DFT-r2SCAN gives tetragonal TiNbNiAu (P4mm) an Im ε_inter at ħω = 3 eV of 20 and an Im ε_inter at ħω = 5 eV of 8.6.
r2SCAN+rVV10 shifted to the HSE06 gap gives rhombohedral Rb3NpPu3S8 (R-3m) a theoretical onset–gap separation (E_onset − E_gap) of 0.24 eV, a direct absorption edge (α = 10 μm⁻¹) of 2.43 eV, a direct optical absorption coefficient α at λ = 589 nm of 2.7 per μm and a η_max of an ideal 0.5 μm thick solar cell (direct transitions only) of 18.3 %.
r2SCAN+rVV10 predicts that monoclinic Cu2Br3F (C2/m) has a ΔEf of -0.70 eV/atom.
DFT-r2SCAN predicts that cubic LiRh2Ge (Fm-3m) has a L* (CIELAB colour) of 75, an a* (CIELAB colour) of 2, a CIELAB b* (+ yellow, − blue) of -2 and a C* value in CIELAB color space of 3.
DFT-r2SCAN gives rhombohedral RhPt3Sb8 (R-3) a Vzz at the Rh nucleus of -3.08 ×10²¹ V/m² and a Rh quadrupolar asymmetry parameter ηQ of 0.00.
DFT-r2SCAN predicts that tetragonal Mg2Rh4AlSi (P4/mmm) has an unscreened Drude plasma energy of 4.83 eV, a lowest bare plasma energy over all polarisations of 4.67 eV, a ħω of the lowest plasmon of 19.05 eV, a plasmonic FOM (−Re ε/Im ε) at 633 nm of 0.05, a total solar absorptance of an opaque surface of 45 % and a visible light transmittance of a 10 nm film of 27 %.
DFT-r2SCAN predicts that tetragonal Rh3SnB (I4/mcm) has a mean imaginary dielectric constant ε₂ due to interband transitions at wavelengths of 800 to 2500 nm of 26.
DFT-r2SCAN predicts that BiPd6O8 (Fm-3m) has an ε′(633 nm) of 9.1 and an imaginary part of the relative permittivity at 633 nm of 6.9.